{"formula": "lone palladium adatom at a close-packed Pd(100) step", "xc": "RPBE", "remark": "the same calculation in r2SCAN+rVV10 missed its lab check on barriers; the slab's magnetism may be an artefact", "hopping barrier on the upper terrace [eV]": 0.661, "hopping barrier along the step's foot [eV]": 0.410, "barrier for descending the step by a hop, from its upper edge [eV]": 0.874, "Ehrlich-Schwoebel barrier by a hop (descent saddle less terrace saddle) [eV]": 0.219, "barrier for descending the step by exchange, from its upper edge [eV]": 0.796, "Ehrlich-Schwoebel barrier by exchange (descent saddle less terrace saddle) [eV]": 0.142}